DFT results

SOGGA11 gives ZrWCSi (R3m) a calculated band-gap energy of 0.00 eV.
rigid-ion Morse (force field) predicts that orthorhombic SrZrO3 (No. 63) (+5.4% shear strain between [100] and [001]) has a ΔE vs. the undeformed cell of 9.704 meV/atom and a shear stress τ of 4.093 GPa.
DFT (PBEsol) predicts that B4NP2As (P3m1) has a volume of 10.7 Å^3/atom.
rVV10 predicts that rhombohedral ZnAs2Te (No. 160) (+1% biaxial strain in the (0001) plane) (remark: doubtful) has an electron effective mass of 0.20 m_0.